Computed values

Q: What does DFT-r2SCAN give for tetragonal V₃AlH (space group P4₂/mnm)?
A: The density ρ is 5.24 g/cm^3, the decomposition energy ΔEd (compound minus competing phases) is 37 meV atom⁻¹, the cohesion energy is 4.24 eV per atom and the DOS(EF) is 0.91 per eV per atom.

Q: What does r²SCAN+D4 give for Pt5AlI2 (space group I4/mmm)?
A: The density ρ is 12.91 g/cm^3, the decomposition energy ΔEd (compound minus competing phases) is 142 meV atom⁻¹ and the DOS(EF) is 0.40 per eV per atom.

Q: What does r²SCAN+rVV10 give for tetragonal Tl₂In₄GeSe₈ (space group P4)?
A: The density ρ is 6.33 g/cm^3 and the cohesion energy is 3.27 eV per atom.

Q: What does r²SCAN+rVV10 give for tetragonal LiSc₂Al₅ (space group I4/mmm)?
A: The density ρ is 2.79 g/cm^3, the decomposition energy ΔEd (compound minus competing phases) is 40 meV atom⁻¹, the cohesion energy is 4.01 eV per atom and the DOS(EF) is 0.36 per eV per atom.

Task: estimate the DFT-r2SCAN result for trigonal KHf₂Zr₆As₄Te₈ (space group P3̄m1).
Answer: density ρ 5.83 g/cm^3, decomposition energy ΔEd (compound minus competing phases) 3 meV atom⁻¹, cohesion energy 4.88 eV per atom and DOS(EF) 0.36 per eV per atom

Q: What does DFT-r2SCAN give for tetragonal ZnBeS₂ (space group I4̄2d)?
A: The density ρ is 3.42 g/cm^3, the decomposition energy ΔEd (compound minus competing phases) is 13 meV atom⁻¹ and the cohesion energy is 3.88 eV per atom.

Q: What does DFT-r2SCAN give for y-Y₂Si₂O₇?
A: The density ρ is 4.06 g/cm^3, the decomposition energy ΔEd (compound minus competing phases) is 6 meV atom⁻¹ and the cohesion energy is 6.91 eV per atom.
Experiment gives Y2Si2O7 (phase not stated) a density of 4.06 g/cm³.

Task: estimate the DFT-r2SCAN result for cubic TaCoGe (space group F4̄3m).
Answer: density ρ 11.43 g/cm^3, decomposition energy ΔEd (compound minus competing phases) -202 meV atom⁻¹ and cohesion energy 5.99 eV per atom

Task: estimate the DFT-r2SCAN result for tetragonal Sc₈MgRu₁₂Sn₃ (space group I4/mmm).
Answer: density ρ 8.39 g/cm^3, decomposition energy ΔEd (compound minus competing phases) 24 meV atom⁻¹, cohesion energy 5.47 eV per atom and DOS(EF) 0.74 per eV per atom

Task: estimate the DFT (LDA) result for rhombohedral Th₂AsI₂ (space group R3̄m).
Answer: density ρ 8.25 g/cm^3, decomposition energy ΔEd (compound minus competing phases) -47 meV atom⁻¹ and DOS(EF) 0.43 per eV per atom

Q: What does DFT-r2SCAN give for triclinic ZrNb₂WO₁₀ (space group P1)?
A: The density ρ is 5.54 g/cm^3, the decomposition energy ΔEd (compound minus competing phases) is 77 meV atom⁻¹ and the cohesion energy is 6.76 eV per atom.

Task: estimate the DFT-r2SCAN result for tetragonal Pt₂Ag₄Zn (space group I4/mmm).
Answer: density ρ 13.13 g/cm^3, decomposition energy ΔEd (compound minus competing phases) 5 meV atom⁻¹, cohesion energy 3.66 eV per atom and DOS(EF) 0.28 per eV per atom

Q: What does DFT-r2SCAN give for hexagonal BaHgZn₄ (space group P6/mmm) (NM calculation)?
A: The density ρ is 7.47 g/cm^3, the cohesion energy is 1.55 eV per atom and the DOS(EF) is 0.465 per eV per atom.

Q: What does r²SCAN+rVV10 give for monoclinic Si₂(CN₂)N₂ (space group P2₁)?
A: The density ρ is 2.32 g/cm^3 and the cohesion energy is 6.03 eV per atom.

Task: estimate the DFT-r2SCAN result for triclinic LaBiTc₂O₁₀ (space group P1).
Answer: density ρ 5.31 g/cm^3, decomposition energy ΔEd (compound minus competing phases) 20 meV atom⁻¹ and cohesion energy 5.25 eV per atom

Task: estimate the DFT-PBEsol result for hexagonal Y₄Sc₃Mg (space group P6̄m2).
Answer: density ρ 3.91 g/cm^3, decomposition energy ΔEd (compound minus competing phases) 96 meV atom⁻¹ and DOS(EF) 1.98 per eV per atom